Calculated properties

When trigonal B18 Hg1 Mg11 O39 (P3m1) is calculated with DFT (r2SCAN), the formation energy is -2.7 eV per atom.

We ran r²SCAN+rVV10 on rhombohedral ScMgB3 (scandium magnesium boride) (R-3m) and found that its formation energy is -0.6 eV per atom.

When monoclinic Zn2P2O7 (zinc pyrophosphate) (C2/c) is calculated with DFT (r2SCAN), the bulk modulus is 81 GPa.

When monoclinic Sc2Ga5AlO12 (scandium gallium aluminum oxide) (P2_1) is calculated with DFT (r2SCAN), the formation energy is -2.7 eV per atom.

We ran DFT (r2SCAN) on orthorhombic Ag7 Al16 Br1 Cu8 S32 (Cmm2) and found that its bulk modulus is 77 GPa.

When AgGe20O36 (P-1) is calculated with DFT (r2SCAN), the formation energy is -1.7 eV per atom.

When bixbyite Al2O3 (Ia-3) is calculated with G0W0 from r²SCAN, the theoretical least direct gap by G0W0 with spin-orbit coupling is 8.86 eV and the theoretical excess of the least direct gap over the band gap by G0W0 with spin-orbit coupling is 0.02 eV.

When Cs3K3Li2Si8 (P213) is calculated with a learned potential, on a structure that the potential relaxed and DFT didn't, the volume by a learned potential, on a structure that it relaxed and DFT didn't is 31.75 Å³ per atom, the formation energy by a learned potential, on a structure that it relaxed and DFT didn't is -0.092 eV per atom and the energy above rivals by a learned potential, on a structure that it relaxed and DFT didn't is 49 meV per atom.

When Bi4As3Te (Pm) is calculated with r²SCAN+rVV10, the formation energy is 0.0 eV per atom.

When monoclinic PbGaF7 (lead gallium fluoride) (P2_1) is calculated with r²SCAN+rVV10, the electrons' distance to the next band at their edge is 2.40 eV, the holes' least distance to the next band, among the states near their edge is 0.00 eV, the hole mass in the lightest direction is 10.78 mₑ, the hole mass in the heaviest direction is 22.91 mₑ, the distance from the holes' edge to the other spin's is 0.00 eV and the holes' distance to the next band at their edge is 0.00 eV.

When TiTe4 (P4/mcc) is calculated with r²SCAN+rVV10, the formation energy is -0.5 eV per atom.

We ran DFT (r2SCAN) on monoclinic LiMn5N6 (lithium manganese nitride) (C2/m) and found that its largest atomic moment is 3.25 μB, its magnetisation is 0.00 T, its size of the spin polarisation at Fermi level is 0.00 % and its lead of parallel spins over the best other order is -81 meV per magnetic atom.

We ran DFT (r2SCAN) on V2B2C (R-3m) and found that its density is 5.41 g/cm³, its energy above competing phases is 103 meV/atom, its cohesive energy is 6.50 eV/atom and its states at Fermi level is 0.48 per eV per atom.

We ran hybrid DFT (HSE06) on InAlAs2 (Pna21) and found that its theoretical band gap is 1.6 eV.

We ran DFT (r2SCAN) on hexagonal ordered MnSb0.5As0.5 (P-6m2) and found that its formation energy is -0.3 eV per atom.

We ran HSEsol on triclinic PbAu8In7Se16 (lead gold indium selenide) (P1) and found that its theoretical band gap is 1.2 eV.